DFT results

formula & space group & functional & net magnetic moment μ [μ_B/atom] \\
\hline
Zn$_{16}$O$_{15}$Te & Cm, monoclinic & B3LYP & 0.00 \\